DFT results

[r2SCAN+rVV10] gadolinium and niobium co-doped ZrO2, monoclinic P21/c polymorph, 6.25% and 6.25% of cation sites respectively, cell and ions relaxed to zero stress, single Zr28Gd2Nb2O64 SQS cell: average Bader charge of Gd = 2.19 e, average Bader charge of Zr = 2.68 e, average Bader charge of Nb = 2.87 e, average Bader charge of O = -1.33 e
[DD-PBE0] oxygen vacancy in amorphous mixed Ga–Zn oxide, metal ratio Ga:Zn = 1:5, N = 150 atoms, sample 1 (remark: a learned potential made the glass; not checked against measurements): effective long-range hopping barrier with the deepest site as energy zero, charge +2 = 1.41 eV
[B3LYP-D4/C-PCM] transition state in the aqueous cleavage of the Ge-Si bond of GeH2(SiH3)-SiH3 (a cluster model of SiGe) by water (helped by H3PO4), 3 further explicit waters, etchant at 1 mol/L, direct path with no adduct; at this point: Ge-O forms, Ge-Si breaks and H transfer: interatomic distance r(Ge-Si) for the bond to the departing group = 3.142 Å, imaginary frequency magnitude = 1196 cm-1, Ge-O distance (forming bond) = 2.036 Å, angle between the incoming and leaving groups at the reaction center = 174 °
[DFT (r2SCAN)] amorphous phase of InGaZnO4 (270 K/ps quench), In atom (bonded to 6 O at 2.02 to 2.45 Å), pristine structure from quench run 3 (remark: such values missed their lab check, which had only other elements; a learned potential made the glass): C_Q(¹¹⁵In) = 357 MHz, quadrupolar asymmetry parameter η_Q = 0.82
[PBEsol on HSE06 geometries] polar orthorhombic hafnium dioxide [Pca21], H_{i}-O_{i} pair, charge 0, spin 1/2, about C1 symmetry, nucleus: Hf with 7 O at 2.09 to 2.21 Å, 3.6 Å from the atom with the most spin (remark: this charge is never the stable one; the electron may be partly the host's own): atomic spin population (Voronoi partitioning) = 0.004 electrons
[HSE06-D3(BJ)//r2SCAN+rVV10 with a CCSD(T) cluster correction] α-cristobalite SiO2 cut along the (101) plane and hydroxylated to 4.9 Q³ Si–OH groups per nm², etch step (*O)3SnF + HF(g) → (*O)2SnF2···*OH (HF adding across the Sn-O back bond; Sn in place of the reacting Si atom), 1.63 nm² surface cell (remark: not checked against measurements): E(product) − E(separated reactants) = -0.68 eV
[binary-encounter-Bethe (BEB) theory on Hartree-Fock orbitals with an ωB97M-V threshold] gaseous W(NtBu)(NMe2), name: (tert-butylimido)(dimethylamido)tungsten (remark: not checked against measurements; its ionization threshold is unsure; Hartree-Fock's electronic state may differ from DFT's; a ground state's spin is unsure): maximum total ionisation cross section by electron impact = 25.4 Å², electron ionization (EI) cross-section peak energy = 74 eV
[r2SCAN+rVV10] ZnEt2 adsorbed on bare α-Al2O3(0001), coverage 0.73 per nm², reacted: split into ZnC2H5 (on O) and C2H5 (on Al), 1 Zn-C bond opened (remark: not checked against measurements; other products may be lower): reactive chemisorption energy, gas-phase reference (negative = exothermic) = -2.63 eV
[transition-state theory on rev-vdW-DF2//r2SCAN+rVV10] bare ruthenium(0001), reaction Ru(tmm)(CO)3 → C7H5O3Ru* + H* (by C-H scission; Ru(tmm)(CO)3 = tricarbonyl(trimethylenemethane)ruthenium) at a full inhibitor layer of hexanethiol (bound by HexSH → C6H13S* + ½ H2; 5.7 per nm²), less one molecule per cell,, A = 1.57 nm², P = 10 Pa (remark: not checked against measurements; with estimated vibrations): lg(k/s⁻¹) for the reaction starting from the adsorbed state, 250 °C = -1.1
[r2SCAN-D4/SMD//B3LYP-D4 with no outer waters] aqueous conversion of [Co(C5H7O2)(H2O)4]⁺ (octahedral, quartet, ligand bound by 2 carbonyl O) to [Co(C5H7O2)(H2O)3]⁺ (trigonal bipyramidal, quartet, ligand bound by 2 carbonyl O), balanced by liquid water; ligand, in any protonation state: acetylacetonate (remark: not checked against measurements): standard free energy change ΔG° at 25 °C = 12.0 kJ mol⁻¹
[detailed balance with unit sticking on rev-vdW-DF2] Pt(acetylacetonate)2 adsorbate on the Pt(111) slab, acac: acetylacetonate (remark: this method missed its lab check on binding energies): log10 of the desorption rate constant in s⁻¹ at 200 °C = -5.4, log10 of the desorption rate constant in s⁻¹ at 300 °C = -0.9, log10 of the desorption rate constant in s⁻¹ at 400 °C = 2.2
[r2SCAN-D4//ωB97X-D3(BJ)] complex of IrClF5 with SiCl3F formed when IrF6 and SiCl4 exchange ligands in the gas phase, on the quartet potential energy surface (remark: not checked against measurements; strong spin-orbit coupling is left out): 298 K enthalpy referenced to the isolated reactants = -95.9 kJ mol⁻¹
[HSE06 ΔSCF] (100)-oriented orthorhombic HfO2 on amorphous Al2O3, Hf atom (bonded to 7 O at 2.04 to 2.28 Å; 6.4 Å into the orthorhombic HfO2 from the interface) in a stack (remark: atoms' shifts narrowly missed their lab check; one small model of the interface; the frozen core made Hf's shifts 21% too large in test molecules): Hf 4f core-level shift (CLS) from the average BE inside the orthorhombic HfO2 layer = 0.02 eV
[scalar-relativistic ωB97M-V] pair of neutral Sr and Sn atoms in vacuum, pair energy minus the sum of the isolated-atom energies, lowest state found (remark: not checked against measurements): potential energy of interaction with the atoms 1.3 Å apart = 73.29 eV, potential energy of interaction with the atoms 1.4 Å apart = 50.91 eV, potential energy of interaction with the atoms 1.5 Å apart = 35.45 eV, potential energy of interaction with the atoms 1.6 Å apart = 24.75 eV, potential energy of interaction with the atoms 1.8 Å apart = 12.18 eV, potential energy of interaction with the atoms 2 Å apart = 6.072 eV
[scalar-relativistic r2SCAN] an isolated pair of neutral K atoms, lowest electronic state found, the interaction energy over the bare nuclei's repulsion (remark: not checked against measurements): φ(r = 1.1 Å) = 0.0147, φ(r = 1.2 Å) = 0.0117, φ(r = 1.3 Å) = 0.00919, φ(r = 1.4 Å) = 0.00723, φ(r = 1.5 Å) = 0.00565, φ(r = 1.6 Å) = 0.00438
[optB88-vdW//rev-vdW-DF2] the reaction C6H6* → cyclo[CCHCHCHCHCH]* + H* on Rh(111) (remark: not checked against measurements): energy change of the surface reaction, each species adsorbed on its own = 0.72 eV
[transition-state theory on CCSD(T)//PBE0-D3(BJ)] gas-phase reaction B(OiPr)3 + H2O → B(OH)(OiPr)2 + iPrOH (remark: not checked against measurements; the barrier from the reactants' complex may be much higher): log10(k′/s⁻¹), with k′ the pseudo-first-order rate constant at 100 Pa co-reactant and 200 °C = -8.5, log10(k′/s⁻¹), with k′ the pseudo-first-order rate constant at 100 Pa co-reactant and 300 °C = -6.6, log10(k′/s⁻¹), with k′ the pseudo-first-order rate constant at 100 Pa co-reactant and 400 °C = -5.3
[ωB97M-V//ωB97X-D3(BJ)] the gas-phase dissociation InH(OtBu)⁺ → In(OtBu) + H⁺ (remark: not checked against measurements): 0 K dissociation energy = 7.72 eV
[CCSD(T)//ωB97X-D3(BJ)] gas-phase dissociative ionization e⁻ + AlCl2(NMe3) → AlCl(NMe3) + Cl⁺ + 2 e⁻ (remark: not checked against measurements): thermochemical threshold at 0 K = 16.68 eV
[DFT (r2SCAN)] metallic silver [Fm-3m], freestanding [110]-oriented nanowire, 0.55 nm in diameter,, 4 atoms per unit cell (remark: this method missed its lab check on elements' work functions): workfunction ϕ = 4.33 eV
[ωB97M-V//r2SCAN+rVV10] a-Si3N4 slab terminated by NH2 (4.3 nm⁻²) and NH (4.3 nm⁻²), H2O adsorbed on a full inhibitor layer of acetylacetone (enol) (bound by Hacac + NH2* → C5H7O2* + NH3; 3.4 per nm²), 1.16 nm² supercell (remark: r2SCAN+rVV10 missed its lab check on layers' densities and losses; one patch of a glass that a learned potential made; the slab has a lower form): ΔE_ads for the molecularly adsorbed state (negative = stable) = -0.33 eV
[B2GP-PLYP-D3(BJ)//ωB97X-D3(BJ)] gas-phase dissociative ionization e⁻ + BBr3(thf) → BBr3⁺ + THF + 2 e⁻, thf: tetrahydrofuran (remark: not checked against measurements): thermochemical threshold at 0 K = 11.18 eV
[r2SCAN-D4//ωB97X-D3(BJ)] fragmentation of a free TiS molecule into the Ti⁻ anion and atomic sulfur upon electron capture (remark: not checked against measurements): thermochemical threshold at 0 K = 4.70 eV
[RPBE//rev-vdW-DF2] reaction of adsorbed Mo(OH)N with adsorbed H to produce adsorbed MoN and H2O on the Mo/N-terminated (001) surface of β-Mo2N (remark: this method puts whole depositions too far uphill): energy change of the surface reaction, each species adsorbed on its own = 1.59 eV
[PBE0-D3(BJ)//ωB97X-D3(BJ)] gaseous SnF4(C2H4), name: (ethylene)tetrafluorotin (remark: not checked against measurements): vertical IE = 11.73 eV, adiabatic ionisation potential (AIP) for forming the cation as weakly bound fragments = 10.16 eV, vertical electron affinity = 0.97 eV, EA_adiab = 2.28 eV, anion VDE = 3.79 eV
[LDA on r2SCAN+rVV10 geometries] unsupported (110) slab of rutile TiO2 (space group P42/mnm) containing 4 cation layers, biaxially strained by +2%, no adsorbates (remark: not checked against measurements; these methods wrongly put other TiO2 phases below rutile): energy relative to the bulk rutile (P42/mnm) phase without strain = 322.2 meV per cation, energy of the equally strained crystal that it was cut from relative to the bulk rutile (P42/mnm) phase without strain = 87.8 meV per cation
[r2SCAN+rVV10] Rh adatom on a free-standing 1H-WS2 monolayer containing a single top-layer S vacancy, adsorbed from above (remark: this method missed its lab check): signed height from the midplane of the layer, positive above = 1.89 Å
[ωB97X-D3(BJ)] gaseous RuCl, name: ruthenium monochloride: energy of zero-point vibrations = 0.022 eV, harmonic vibrational frequency = 358 cm-1
[HSE06 ΔSCF on r2SCAN+rVV10 geometries] Cl–Si(100)(2×1) with one Si–Cl bond per dimer atom, O atom (in C3H6O2; bonded to H and C) of reacted EtCOOH (inserted into a surface Si-Si bond), coverage 0.85 × 10¹⁴ cm⁻² (remark: not checked against measurements; other products may be lower): core-level O 1s binding-energy shift (relative to O bonded to H and C in gaseous EtCOOH) = -1.72 eV
[ωB97M-V//ωB97X-D3(BJ)] WO(OH)2⁻ + O dissociation channel of electron attachment to an isolated WO2(OH)2 molecule (remark: not checked against measurements): thermochemical threshold at 0 K = 5.99 eV
[DFT (r2SCAN)] gallium mononitride [P63mc], B_Ga at a perfect a-type screw dislocation in the basal plane, Burgers vector 1/3⟨11-20⟩, line along ⟨11-20⟩, core structure: shuffle set, in the middle of a six-membered ring, one defect per 12.7 Å of line (remark: not checked against measurements): charge transition level ε(+1/0) at the dislocation core, relative to the bulk VBM = 0.73 eV
[LAK on r2SCAN geometries] amorphous In-Ga-Zn oxide (In:Ga:Zn = 2:1:1), O atom (bonded to 4 In; 3.02 Å from the defect) at interstitial H (charge -1; as H on metal; nearest metals In at 1.8 Å, Ga at 2.4 Å, In at 2.6 Å, In at 3.2 Å and Zn at 3.4 Å) (remark: such values missed their lab check; a learned potential made the glass; usually not the lowest form at this charge; includes a lasting rearrangement of the glass): NQCC C_Q for ¹⁷O = -1.04 MHz